Calculated properties

Task: estimate the GW (G0W0@r2SCAN) result for Ca2ZrO4 (I4/mmm).
Answer: calculated smallest direct gap 5.520 eV